(TiO2)0.575(SiO2)0.276(La2O3)0.075(Nb2O5)0.075 glass; r2SCAN with HSE06's shift (remark: a learned potential made the glass); calculated Tauc gap: 4.18 eV; refractive index n at λ = 633 nm: 2.090
amorphous SiOxNy (O:N = 34:66); r2SCAN with HSE06's shift (remark: a learned potential made the glass); calculated Tauc gap: 4.95 eV; refractive index n at λ = 633 nm: 1.874
amorphous Zn55Ga38In7 oxide; DFT (r2SCAN) (remark: a learned potential made the glass); static dielectric constant: 12.7
amorphous Sn0.49Zn0.26Al0.18In0.07O1.615; r2SCAN with HSE06's shift (remark: a learned potential made the glass); refractive index n at λ = 633 nm: 2.006
amorphous Si0.8Ti0.2O2; r2SCAN with HSE06's shift (remark: a learned potential made the glass); calculated Tauc gap: 4.89 eV; refractive index n at λ = 633 nm: 1.593
amorphous Hf0.5Zr0.38Ta0.12O2.06; DFT (r2SCAN) (remark: a learned potential made the glass); static dielectric constant: 21.0
amorphous Ge37S21Se42; r2SCAN with HSE06's shift (remark: a learned potential made the glass; this method failed a lab check: Tauc gap, between like materials); calculated Tauc gap: 1.54 eV
amorphous Sn0.56Ge0.29In0.15O1.925; r2SCAN+rVV10 (remark: a learned potential made the glass); volumetric mass density: 5.992 g/cm³; modulus of elasticity: 107 GPa; mean coordination of the cations: 5.50; average bond distance: 2.019 Å; formation energy per atom: -1.72 eV per atom